Calculated properties

| Crystal | Space group | Method | Remark | Enthalpy of mixing ΔH_mix from the Fm-3m end members Ba2UMnO6 and Ba2UMnS6 [meV/atom] |
|---|---|---|---|---|
| tetragonal MnUBa2S5O | I4mm, tetragonal | PBEsol | doubtful: the cell and its end members may not have kept one structure | -7.484 |